Simulation summary

## an adlayer of CH3C on Si-terminated HfSi(210) (axes b < c < a), 1.07 nm² cell
optB88-vdW//rev-vdW-DF2 results
remark: not checked against measurements
adlayer formation energy per adsorbate at 0.9/nm², with gaseous CH₄ and H₂ as reference states: 1.64 eV
adlayer formation energy per adsorbate at 1.9/nm², with gaseous CH₄ and H₂ as reference states: 1.60 eV
adlayer formation energy per adsorbate at 3.7/nm², with gaseous CH₄ and H₂ as reference states: 1.61 eV
adlayer formation energy per adsorbate at 5.6/nm², with gaseous CH₄ and H₂ as reference states: 1.79 eV
adlayer formation energy per adsorbate at 6.5/nm², with gaseous CH₄ and H₂ as reference states: 1.86 eV
adlayer formation energy per adsorbate at 7.5/nm², with gaseous CH₄ and H₂ as reference states: 1.94 eV

## OH overlayer on CoSi(100) with both Co and Si exposed, supercell area of 1.17 nm²
r2SCAN+rVV10//rev-vdW-DF2 results
remark: not checked against measurements; the surface itself rearranges; at best metastable in rev-vdW-DF2; lies above a mixture of thinner and denser layers in rev-vdW-DF2; the slab's lower magnetic state isn't used
adlayer formation energy per adsorbate at 10.2/nm², with gaseous H₂O and H₂ as reference states: -0.68 eV

## adlayer of OH on the Si-terminated (110) surface of Mo₅Si₃, supercell area of 1.01 nm²
RPBE//rev-vdW-DF2 results
remark: not checked against measurements; the surface itself rearranges
adlayer formation energy per adsorbate at 19.9/nm², with gaseous H₂O and H₂ as reference states: 0.07 eV

## atomic bromine adsorbed as a layer on Si-terminated Mo₃Si(110), supercell area of 1.35 nm²
RPBE//rev-vdW-DF2 results
remark: not checked against measurements
E_form per adsorbate (mean, 0.7 nm⁻², Br₂(g) reference): -1.32 eV
E_form per adsorbate (mean, 3.0 nm⁻², Br₂(g) reference): -1.34 eV
E_form per adsorbate (mean, 4.4 nm⁻², Br₂(g) reference): -1.31 eV
E_form per adsorbate (mean, 5.9 nm⁻², Br₂(g) reference): -1.31 eV
E_form per adsorbate (mean, 7.4 nm⁻², Br₂(g) reference): -1.17 eV
E_form per adsorbate (mean, 8.9 nm⁻², Br₂(g) reference): -0.96 eV

## SiCl/RuSi(110), CsCl-type, Ru/Si-terminated surface, supercell area of 0.97 nm²
r2SCAN+rVV10//rev-vdW-DF2 results
remark: not checked against measurements
average formation energy per adsorbate at a coverage of 1.0 nm⁻², relative to gas-phase SiH₄, HCl and H₂: -1.58 eV
average formation energy per adsorbate at a coverage of 3.1 nm⁻², relative to gas-phase SiH₄, HCl and H₂: -1.58 eV
average formation energy per adsorbate at a coverage of 4.1 nm⁻², relative to gas-phase SiH₄, HCl and H₂: -1.55 eV
average formation energy per adsorbate at a coverage of 5.1 nm⁻², relative to gas-phase SiH₄, HCl and H₂: -1.53 eV
average formation energy per adsorbate at a coverage of 6.2 nm⁻², relative to gas-phase SiH₄, HCl and H₂: -1.51 eV
average formation energy per adsorbate at a coverage of 7.2 nm⁻², relative to gas-phase SiH₄, HCl and H₂: -1.48 eV

## CN adlayer on the Ru(0001) surface, supercell area of 1.02 nm²
optB88-vdW//rev-vdW-DF2 results
average formation energy per adsorbate at a coverage of 1.0 nm⁻², relative to gas-phase CH₄, NH₃ and H₂: 1.68 eV
average formation energy per adsorbate at a coverage of 2.0 nm⁻², relative to gas-phase CH₄, NH₃ and H₂: 1.69 eV
average formation energy per adsorbate at a coverage of 3.9 nm⁻², relative to gas-phase CH₄, NH₃ and H₂: 1.73 eV
average formation energy per adsorbate at a coverage of 4.9 nm⁻², relative to gas-phase CH₄, NH₃ and H₂: 1.82 eV
average formation energy per adsorbate at a coverage of 6.9 nm⁻², relative to gas-phase CH₄, NH₃ and H₂: 1.98 eV
average formation energy per adsorbate at a coverage of 7.9 nm⁻², relative to gas-phase CH₄, NH₃ and H₂: 2.06 eV

## adsorbed N(CH₃)₂ layer on Mo–N-terminated β-phase Mo₂N(001), supercell area of 1.08 nm²
optB88-vdW//rev-vdW-DF2 results
remark: not checked against measurements; at best metastable in rev-vdW-DF2; a forced packing, past saturation
average formation energy per adsorbate at a coverage of 7.4 nm⁻², relative to gas-phase CH₄, NH₃ and H₂: 2.22 eV

## F adatom layer on NiSi(111) terminated by both Ni and Si atoms, supercell area of 1.16 nm²
r2SCAN+rVV10//rev-vdW-DF2 results
remark: not checked against measurements; the surface itself rearranges; may be far too high, as forms that rebuild the surface were set aside
E_form per adsorbate (mean, 13.8 nm⁻², F₂(g) reference): -3.97 eV

## atomic O overlayer on Si-terminated RhSi(011) in the MnP structure, with axes b < a < c, supercell area of 1.58 nm²
RPBE//rev-vdW-DF2 results
remark: not checked against measurements; the surface itself rearranges; at best metastable in rev-vdW-DF2; lies above a mixture of thinner and denser layers in rev-vdW-DF2; may be far too high, as forms that rebuild the surface were set aside
E_form per adsorbate (mean, 12.6 nm⁻², O₂(g) reference): -2.01 eV

## N(CH₃)₂ overlayer on IrAl(110) with both Al and Ir exposed, supercell area of 1.02 nm²
optB88-vdW//rev-vdW-DF2 results
remark: not checked against measurements; the surface itself rearranges; a forced packing, past saturation
average formation energy per adsorbate at a coverage of 6.8 nm⁻², relative to gas-phase CH₄, NH₃ and H₂: 2.35 eV
average formation energy per adsorbate at a coverage of 7.8 nm⁻², relative to gas-phase CH₄, NH₃ and H₂: 2.98 eV

## SiH₃ adlayer on the Mo(321) surface, supercell area of 1.11 nm²
RPBE//rev-vdW-DF2 results
remark: at best metastable in rev-vdW-DF2
adlayer formation energy per adsorbate at 3.6/nm², with gaseous SiH₄ and H₂ as reference states: -1.72 eV
adlayer formation energy per adsorbate at 4.5/nm², with gaseous SiH₄ and H₂ as reference states: -1.66 eV
adlayer formation energy per adsorbate at 5.4/nm², with gaseous SiH₄ and H₂ as reference states: -1.56 eV
adlayer formation energy per adsorbate at 6.3/nm², with gaseous SiH₄ and H₂ as reference states: -1.45 eV

## atomic carbon adsorbed as a layer on Al-terminated NiAl(100), supercell area of 1.0 nm²
rev-vdW-DF2 results
remark: not checked against measurements
adlayer formation energy per adsorbate at 1.0/nm², with gaseous CH₄ and H₂ as reference states: 1.03 eV
adlayer formation energy per adsorbate at 4.0/nm², with gaseous CH₄ and H₂ as reference states: 1.33 eV
adlayer formation energy per adsorbate at 6.0/nm², with gaseous CH₄ and H₂ as reference states: 1.57 eV
adlayer formation energy per adsorbate at 8.0/nm², with gaseous CH₄ and H₂ as reference states: 1.68 eV
adlayer formation energy per adsorbate at 12.1/nm², with gaseous CH₄ and H₂ as reference states: 2.26 eV

## an adlayer of SiCl on Si-terminated IrSi(011) (axes b < a < c), 1.57 nm² cell
rev-vdW-DF2 results
remark: not checked against measurements
average formation energy per adsorbate at a coverage of 7.6 nm⁻², relative to gas-phase SiH₄, HCl and H₂: -1.71 eV
average formation energy per adsorbate at a coverage of 10.2 nm⁻², relative to gas-phase SiH₄, HCl and H₂: -1.44 eV

## atomic nitrogen adsorbed as a layer on Al-terminated Al₃Ta(110), supercell area of 1.4 nm²
RPBE//rev-vdW-DF2 results
remark: not checked against measurements
E_form per adsorbate (mean, 0.7 nm⁻², N₂(g) reference): -0.39 eV
E_form per adsorbate (mean, 2.2 nm⁻², N₂(g) reference): -0.49 eV

## H adatom layer on CoSi₂(110) terminated by both Co and Si atoms, supercell area of 1.21 nm²
rev-vdW-DF2 results
remark: not checked against measurements
E_form per adsorbate (mean, 0.8 nm⁻², H₂(g) reference): -0.26 eV
E_form per adsorbate (mean, 4.9 nm⁻², H₂(g) reference): -0.31 eV
E_form per adsorbate (mean, 7.4 nm⁻², H₂(g) reference): -0.31 eV
E_form per adsorbate (mean, 9.9 nm⁻², H₂(g) reference): -0.32 eV
E_form per adsorbate (mean, 12.4 nm⁻², H₂(g) reference): -0.30 eV
E_form per adsorbate (mean, 14.8 nm⁻², H₂(g) reference): -0.26 eV

## MeCp adlayer on the Pt(111) surface, supercell area of 1.69 nm²
optB88-vdW//rev-vdW-DF2 results
remark: not checked against measurements
adlayer formation energy per adsorbate at 0.6/nm², with gaseous CH₄ and H₂ as reference states: 4.38 eV
adlayer formation energy per adsorbate at 1.2/nm², with gaseous CH₄ and H₂ as reference states: 4.54 eV
adlayer formation energy per adsorbate at 1.8/nm², with gaseous CH₄ and H₂ as reference states: 4.58 eV
adlayer formation energy per adsorbate at 2.4/nm², with gaseous CH₄ and H₂ as reference states: 4.69 eV
adlayer formation energy per adsorbate at 3.0/nm², with gaseous CH₄ and H₂ as reference states: 5.19 eV
adlayer formation energy per adsorbate at 4.1/nm², with gaseous CH₄ and H₂ as reference states: 5.77 eV

## NH-covered Si-terminated ZrSi₂(021) (c < a < b setting), supercell area of 0.92 nm²
rev-vdW-DF2 results
remark: not checked against measurements; the surface itself rearranges; at best metastable in rev-vdW-DF2; may be far too high, as forms that rebuild the surface were set aside
adlayer formation energy per adsorbate at 17.5/nm², with gaseous NH₃ and H₂ as reference states: -0.21 eV

## C₂H₅ overlayer on RhAl(110) with both Al and Rh exposed, supercell area of 1.01 nm²
optB88-vdW//rev-vdW-DF2 results
remark: not checked against measurements; at best metastable in rev-vdW-DF2; a forced packing, past saturation
adlayer formation energy per adsorbate at 11.9/nm², with gaseous CH₄ and H₂ as reference states: 3.11 eV

## adlayer of TiCp on Si-terminated C54-TiSi2(111), supercell area of 1.82 nm²
optB88-vdW//rev-vdW-DF2 results
remark: not checked against measurements
adlayer formation energy per adsorbate at 0.6/nm², with bulk Ti, gaseous CH₄ and gaseous H₂ as reference states: 3.06 eV
adlayer formation energy per adsorbate at 1.1/nm², with bulk Ti, gaseous CH₄ and gaseous H₂ as reference states: 3.04 eV
adlayer formation energy per adsorbate at 1.7/nm², with bulk Ti, gaseous CH₄ and gaseous H₂ as reference states: 3.03 eV
adlayer formation energy per adsorbate at 2.2/nm², with bulk Ti, gaseous CH₄ and gaseous H₂ as reference states: 3.02 eV
adlayer formation energy per adsorbate at 2.8/nm², with bulk Ti, gaseous CH₄ and gaseous H₂ as reference states: 3.23 eV
adlayer formation energy per adsorbate at 3.3/nm², with bulk Ti, gaseous CH₄ and gaseous H₂ as reference states: 3.44 eV

## an adlayer of CHC on Si-terminated tetragonal MoSi2(112), 1.24 nm² cell
RPBE//rev-vdW-DF2 results
remark: not checked against measurements; the surface itself rearranges; at best metastable in rev-vdW-DF2; a forced packing, past saturation; may be far too high, as forms that rebuild the surface were set aside
adlayer formation energy per adsorbate at 14.5/nm², with gaseous CH₄ and H₂ as reference states: 4.85 eV

## NH₂ adlayer on the Si-terminated TiSi(210) surface (b < c < a), supercell area of 0.97 nm²
optB88-vdW//rev-vdW-DF2 results
remark: not checked against measurements; the surface itself rearranges; at best metastable in rev-vdW-DF2
adlayer formation energy per adsorbate at 14.4/nm², with gaseous NH₃ and H₂ as reference states: -0.17 eV

## an adlayer of atomic Al on Al-terminated γ-TiAl(110), 1.37 nm² cell
rev-vdW-DF2 results
remark: not checked against measurements
average formation energy per adsorbate with respect to solid Al, 0.7 adsorbates/nm²: 0.23 eV
average formation energy per adsorbate with respect to solid Al, 8.8 adsorbates/nm²: -0.15 eV
average formation energy per adsorbate with respect to solid Al, 11.0 adsorbates/nm²: -0.15 eV
average formation energy per adsorbate with respect to solid Al, 17.5 adsorbates/nm²: -0.12 eV

## CN adlayer on the Rh(111) surface, supercell area of 1.01 nm²
rev-vdW-DF2 results
average formation energy per adsorbate at a coverage of 1.0 nm⁻², relative to gas-phase CH₄, NH₃ and H₂: 2.22 eV
average formation energy per adsorbate at a coverage of 2.0 nm⁻², relative to gas-phase CH₄, NH₃ and H₂: 2.24 eV
average formation energy per adsorbate at a coverage of 4.0 nm⁻², relative to gas-phase CH₄, NH₃ and H₂: 2.28 eV
average formation energy per adsorbate at a coverage of 6.0 nm⁻², relative to gas-phase CH₄, NH₃ and H₂: 2.41 eV
average formation energy per adsorbate at a coverage of 7.0 nm⁻², relative to gas-phase CH₄, NH₃ and H₂: 2.49 eV
average formation energy per adsorbate at a coverage of 7.9 nm⁻², relative to gas-phase CH₄, NH₃ and H₂: 2.57 eV

## O adatom overlayer on Ir(111), supercell area of 1.03 nm²
optB88-vdW//rev-vdW-DF2 results
E_form per adsorbate (mean, 13.6 nm⁻², O₂(g) reference): -1.30 eV